PET-OMat-S (machine-learned potential) run on Sr2Cu2In (Immm) finished: lowest zone-center optical phonon frequency (negative if imaginary) = 73.28 cm-1
PET-MAD-S 1.6 (machine-learned potential) run on In3BP4 (Pmm2) finished: lowest zone-center optical phonon frequency (negative if imaginary) = 66.94 cm-1, lattice thermal conductivity (κxx + κyy + κzz)/3 at 300 K = 11.56 W/(m K), average lattice thermal conductivity of the isotopically pure crystal at 300 K = 11.59 W/(m K)
SevenNet-l3i5+D3(BJ) (machine-learned potential) run on ordered MoS0.5SeTe0.5 (Pm), (001)-plane biaxial strain: +1% finished: lowest zone-center optical phonon frequency (negative if imaginary) = 80.92 cm-1
DFT (LDA) run on wurtzite magnesium telluride (P6_3mc) finished: lowest zone-center optical phonon frequency (negative if imaginary) = 36.41 cm-1, average high-frequency dielectric constant = 5.614, n∞ (orientational average) = 2.369, optical birefringence (extraordinary minus ordinary) = 0.026
DFT-PBEsol run on Na2InAsI6 (R3) finished: lowest zone-center optical phonon frequency (negative if imaginary) = 31.44 cm-1
DFT-PBEsol run on MgZr4Ag (P4/mmm) finished: lowest zone-center optical phonon frequency (negative if imaginary) = 61.89 cm-1, phonon-limited basal-plane resistivity at 300 K = 46.17 μΩ·cm, c-axis ρe-ph at 300 K = 49.51 μΩ·cm, mean free path of electrons at 300 K = 3.649 nm
DFT-PBEsol run on KNa2TlBrCl3 (Pm) finished: lowest zone-center optical phonon frequency (negative if imaginary) = 46.27 cm-1
SevenNet-l3i5 (machine-learned potential) run on In3Al2AsSb4 (R3m), -0.5% biaxial strain in the (0001) plane finished: lowest zone-center optical phonon frequency (negative if imaginary) = 22.99 cm-1
DFT-PBEsol run on L10 NiFe (P4/mmm), (110)-plane biaxial strain: +1.5% finished: lowest zone-center optical phonon frequency (negative if imaginary) = 198.6 cm-1
DFT-r2SCAN run on Pd2Cu3In3 (P-62m) finished: lowest zone-center optical phonon frequency (negative if imaginary) = 54.05 cm-1
DFT (LDA) run on CuGaSeTe (I2_12_12_1), (100)-plane biaxial strain: +2.4% finished: lowest zone-center optical phonon frequency (negative if imaginary) = 61.64 cm-1
DFT-PBEsol run on RbC (Immm) finished: lowest zone-center optical phonon frequency (negative if imaginary) = 74.58 cm-1